Simulation summary

FeMg₃Sc₄ (space group P4/mmm, no. 123); Meep, on r²SCAN; extinction ratio of the wire grid at 365 nm: 20.5 dB; wire-grid polarizer transmittance at 365 nm: 64 %